DFT results

| Compound | Space group | System | Method | Remark | Result |
|---|---|---|---|---|---|
| RuCoNi2Si8 | I4/mmm, #139 | - | PBEsol | doubtful: it relaxed to a cell whose proportions differ from the given one's by over 8% | density of states within about 0.4 eV of the Fermi level 0.307 states/eV per atom |
| PtNi2Cu4 | R3m | Co substituting for Cu (next to 6 Cu, 3 Ni and 3 Pt), 6.25% Co | vdW-DF2 | - | density of states within about 0.4 eV of the Fermi level 0.843 states/eV per atom; spin polarisation near the Fermi level -19.57 %; net spin moment of the cell 2.77 μB; largest spin moment on one atom 1.543 μB |
| NbCrN | P4/nmm | Cu substituting for Cr, 1 in 8 | PBEsol | - | density of states within about 0.4 eV of the Fermi level 0.465 states/eV per atom |
| Pd3Ge4 | C2/m | - | r2SCAN | - | density of states within about 0.4 eV of the Fermi level 0.351 states/eV per atom |
| Hg2NbF6 | P-31m, #162 | neutral fluorine vacancy, 27-atom cell | LDA | - | density of states within about 0.4 eV of the Fermi level 0.039 states/eV per atom |
| NbSn3S7Se | P3m1, #156 | antimony substituting for selenium, 1 in 4 | HSE06+D3(BJ) | - | density of states within about 0.4 eV of the Fermi level 0.136 states/eV per atom |
| Sc4Ga3Ge | Pmm2 | Sn substituting for Ga (site 1 of 3), 1 in 12 | BEEF-vdW | - | density of states within about 0.4 eV of the Fermi level 0.733 states/eV per atom |
| Sr2Pd3InGe4 | P-4m2, #115 | neutral strontium vacancy, 30-atom cell | PBEsol | - | density of states within about 0.4 eV of the Fermi level 0.464 states/eV per atom |
| Zr2ZnN | P63/mmc, #194 | - | rMS-RPBEl | - | density of states within about 0.4 eV of the Fermi level 0.510 states/eV per atom |
| Ti3Ru2Cu | P4/mmm, #123 | neutral titanium antisite on the ruthenium site, 24-atom cell | r²SCAN+SOC | - | density of states within about 0.4 eV of the Fermi level 0.859 states/eV per atom |
| Y8PtGe3Te4 | R-3m | Lu substituting for Y (next to 3 Ge and 3 Te), 1 in 16 | TM | - | density of states within about 0.4 eV of the Fermi level 0.413 states/eV per atom |
| Hf3Zr4TaN8 | R-3m, #166 | - | r²SCAN+SOC | - | density of states within about 0.4 eV of the Fermi level 0.317 states/eV per atom |
| TiTaMo2Al8 | Imm2, #44 | - | BLYP | - | density of states within about 0.4 eV of the Fermi level 0.620 states/eV per atom |
| TaCo2Cu | Fm-3m, #225 | scandium substituting for tantalum, 1 in 8 | r2SCAN | doubtful: the average over energy may be far from the value at the Fermi level itself, and can even change the other way | density of states within about 0.4 eV of the Fermi level 0.580 states/eV per atom |
| TaWV2S8 | P-6m2 | neutral H interstitial, 36-atom cell | LDA | - | density of states within about 0.4 eV of the Fermi level 0.503 states/eV per atom; spin polarisation near the Fermi level -1.89 %; net spin moment of the cell 1.463 μB; largest spin moment on one atom 0.478 μB |
| T′-La2CuO4 | - | phosphorus substituting for oxygen (4-fold site), 1 in 20 | PBEsol | - | density of states within about 0.4 eV of the Fermi level 0.094 states/eV per atom |
| RhZn2Ga | P63/mmc | neutral C interstitial, 32-atom cell | r2SCAN | - | density of states within about 0.4 eV of the Fermi level 0.276 states/eV per atom |
| YFeC | P42/mmc, #131 | - | TM | - | density of states within about 0.4 eV of the Fermi level 0.784 states/eV per atom; spin polarisation near the Fermi level -24.92 %; largest spin moment on one atom 1.220 μB |
| YbSi3 | I4/mmm, #139 | neutral boron interstitial, 64-atom cell | r2SCAN | doubtful | density of states within about 0.4 eV of the Fermi level 0.853 states/eV per atom |
| Mo3VS4Te4 | Imm2, #44 | neutral sulfur vacancy (next to 3 Mo), 24-atom cell | HSE06 | - | density of states within about 0.4 eV of the Fermi level 0.312 states/eV per atom |
| Ba2Mg3In4Al | P-4m2, #115 | cadmium substituting for indium (site 3 of 3), 1 in 16 | PBEsol | - | density of states within about 0.4 eV of the Fermi level 0.457 states/eV per atom |
| Zr4C2NO | Cmmm | - | HSE06 | - | density of states within about 0.4 eV of the Fermi level 0.225 states/eV per atom; shear modulus (Hill average) 169.5 GPa; Young's modulus (Hill average) 412.3 GPa; highest zone-centre vibration of the computed cell 646.8 cm⁻¹; energy of mixing from Zr4C3O and Zr4N3O in the Cmmm structure -12.36 meV/atom; Poisson's ratio (Hill average) 0.216 |
| InGaAsSb | P4mm, #99 | germanium substituting for arsenic, 1 in 8 | BEEF-vdW | - | density of states within about 0.4 eV of the Fermi level 0.412 states/eV per atom |
| V8Rh | I4/mmm, #139 | - | PBEsol | - | density of states within about 0.4 eV of the Fermi level 1.123 states/eV per atom |
| Hf2PSe2 | C2/m, #12 | - | OFR2 | - | density of states within about 0.4 eV of the Fermi level 0.280 states/eV per atom |
| Fe4Pt5Pd | P4/mmm, #123 | - | PBEsol | - | density of states within about 0.4 eV of the Fermi level 0.893 states/eV per atom; spin polarisation near the Fermi level -17.29 %; largest spin moment on one atom 2.885 μB |
| V7Ge | Pm-3 | Si substituting for Ge, 1 in 4 | MS-PBEl | - | density of states within about 0.4 eV of the Fermi level 1.021 states/eV per atom |
| Hf3Ti2Se9Te | P3m1, #156 | - | mBEEF | - | density of states within about 0.4 eV of the Fermi level 0.217 states/eV per atom |
| A-site-ordered perovskite YV4Cu3O12 | - | - | BEEF-vdW | - | density of states within about 0.4 eV of the Fermi level 0.393 states/eV per atom; spin polarisation near the Fermi level 68.74 %; largest spin moment on one atom 0.835 μB |
| InGa2BAs4 | R3m | Hg substituting for In, 1 in 4 | r²SCAN+SOC | - | density of states within about 0.4 eV of the Fermi level 0.089 states/eV per atom |
| CaPd6Bi | P4/mmm | Ti substituting for Ca, 1 in 4 | r2SCAN | - | density of states within about 0.4 eV of the Fermi level 0.428 states/eV per atom |
| HfRuNiSi2 | I-4m2, #119 | neutral nickel antisite on the hafnium site, 25-atom cell | r2SCAN | - | density of states within about 0.4 eV of the Fermi level 0.429 states/eV per atom |